## zero-bias (short-circuit) FE-Hf0.5Zr0.5O2(001) (Pca2_1) capacitor with two NiO2-terminated LaNiO3(001) contacts, 8 cation planes thick, ordered alloy, cubic perovskite LaNiO3 strained to fit the film, abrupt single-domain model, polarization counted from cubic fluorite
self-consistent HSE06 on r²SCAN+rVV10 geometries results
remark: not checked against measurements; the electrode is strained by up to 6.2%; an electrode reconstructed; a band edge is near the Fermi level in r2SCAN+rVV10, so carriers may spill into the film; a hybrid is unreliable in the metal
out-of-plane electric field E_film (negative if opposed to the polarization P): -1.5 MV/cm

## short-circuited Rh/o-Hf0.5Zr0.5O2/Rh heterostructure (polar Pca2_1 phase, all layers (111)-oriented), 6 cation planes thick, ordered alloy, fcc Rh strained to fit the film, abrupt single-domain model, polarization counted from cubic fluorite, with 1/2 O removed and 1/2 F added for each outermost cation at its top interface, polarized toward the top interface
TASK on r²SCAN+rVV10 geometries results
remark: not checked against measurements
out-of-plane electric field E_film (negative if opposed to the polarization P): -0.3 MV/cm